DFT results

Task: estimate the PET-OMat-S (machine-learned potential) result for Re3Fe3Pt2 (Amm2).
Answer: volume 13.7 Å³ per atom